Crystal	System	Functional	Remark	Result
a 3-atom Zn cluster on Rh(111)	lowest form found, unreacted with the surface	GGA-PBEsol	the same calculation in r2SCAN+rVV10 missed its lab check	energy released per atom when isolated adatoms aggregate into the cluster (positive if exothermic) 0.10 eV; dissociation energy for loss of one atom as an isolated adatom 0.23 eV; formation energy per atom with respect to bulk metal -0.52 eV; E_b = (E_slab + n E_atom − E_cluster/slab)/n 2.10 eV
Cu(111) with one top-layer Cu atom replaced by Co	-	r2SCAN+rVV10 on rescaled rev-vdW-DF2 geometries	the same calculation in rev-vdW-DF2 missed its lab check on pure metals; reference state: its moment differs between functionals, so its structure may too	segregation energy E_seg with respect to the same type of site at a depth of 4.1 Å (negative if this site is favoured) 0.34 eV